Within HSE, substitutional Cl on the O site complexed with substitutional Nb on the Zr site in m-zirconia (charge -1, spin 1/2, on the O site with 3 Zr at a mean 2.09 Å, about C1 symmetry, nucleus: Zr with 7 O at 2.06 to 2.30 Å, 3.4 Å from the atom with the most spin) (remark: hardly checked against measurements for such a metal; the isotropic part lacks core polarization) is found to have a b(⁹¹Zr) (axial hf coupling, A∥ = a + 2b) of 0.49 MHz.
Within DD-PBE0 on HSE06 geometries, substitutional Ga on the Hf site complexed with substitutional W on the Hf site in HZO (No. 7) (polar orthorhombic phase, Hf and Zr in alternate (001) planes, charge -1, spin 1, about C1 symmetry, nucleus: Zr with 7 O at 2.08 to 2.29 Å, 3.38 Å from the atom with the most spin) (remark: hardly checked against measurements for such a metal; the isotropic part lacks core polarization) is found to have a b(⁹¹Zr) (axial hf coupling, A∥ = a + 2b) of -0.53 MHz.